Calculated properties

Task: estimate the r²SCAN on r²SCAN+rVV10 geometries result for a C atom (bonded to H and 2 C, and to Hf of the surface) of intact adsorbed hexafluoroacetylacetone (enol) on hydroxylated monoclinic HfO2(-111), with 2.3 terminal OH, 2.3 bridging OH and 2.3 H2O per nm² (coverage 0.76 per nm²) (remark: at best metastable, as a reacted form is lower; a bond of the surface opens).
Answer: Bader charge of C (ground state) -0.24 e, Bader charge of C (with the core hole, counting its charge) -1.27 e and adsorbate's gain of Bader electrons with the core hole (which overstates the charge transfer) 0.23

Task: estimate the r²SCAN on r²SCAN+rVV10 geometries result for a C atom (in C2H6Al; bonded to 2 H, C and Al) of the adsorbed product of the step O-AlEt2* → O-AlHEt* + CH2=CH2 (earlier: AlEt3 monomer binds at O-H and loses Et as C2H6) on α-cristobalite SiO2(101) surface with 4.9 single silanol groups per nm² (surface coverage 0.61 nm⁻²) (remark: the product may have lower forms).
Answer: Bader charge of C (ground state) -0.62 e, Bader charge of C (with the core hole, counting its charge) -1.32 e and adsorbate's gain of Bader electrons with the core hole (which overstates the charge transfer) 0.10

Q: What does r2SCAN give for interstitial carbon neighboring titanium replacing silicon in 4H-silicon carbide (4H polytype, charge -2, on the Si site with 4 C at 1.88 to 1.89 Å and the C site with 4 Si at 1.88 to 1.90 Å, atom: C with 1 C at 1.46 Å, 2 Si at 1.73 to 1.85 Å and 1 Ti at 1.96 Å, part of the defect)?
A: The Bader charge of C (ground state) is -1.72 e.

Task: estimate the r²SCAN on r²SCAN+rVV10 geometries result for a C atom (in a molecule with no bond to the surface; bonded to 2 C and S) of intact adsorbed PhSH on H/Ru(0001) (1 ML, fcc hollow) (surface coverage 0.99 nm⁻²).
Answer: Bader charge of C (ground state) -0.26 e